Simulation summary

Formula & System & Theory & Remark & Result \\
\hline
SiMe2Cl2 adsorbed on bare Cu(111) & non-dissociative adsorption, θ = 1.14 nm⁻² & r2SCAN+rVV10 & at best metastable, as a reacted form is lower in r2SCAN+rVV10 & shortest bond from adsorbate Cl to surface Cu 2.93 Å; largest change in Si-Cl bond length on adsorption 0.013 Å \\
TiCl₄ adsorbed on the clean Cu₂O(111) surface & non-dissociative adsorption, θ = 0.81 nm⁻² & r2SCAN+rVV10 & distant slab atoms move, so it may depend on the cell's size; the surface is metastable, as it has a lower form & shortest bond from adsorbate Cl to surface Cu 2.17 Å; shortest bond from adsorbate Ti to surface O 1.90 Å; largest change in Ti-Cl bond length on adsorption 0.218 Å \\